According to r2SCAN+rVV10, a free-standing (001) slab of polar orthorhombic (Pca21) ZrO2 with 6 cation layers (polar c axis, Cl⁻ adsorption on the positive face and H⁺ adsorption on the negative face, 1 of each per 27 Å² surface cell) (remark: not checked against measurements; sensitive to the arrangement of H) has a vacuum level at the polarization's positive face minus that at its negative face of 0.30 eV. According to rev-vdW-DF2, SiI2OCH(CH2N(CH3)2)(CH3) on NiSi(111) with mixed Ni–Si termination has a O-Si bond length within the adsorbate of 1.67 Å and a longest Si-I bond length within the adsorbate of 2.71 Å.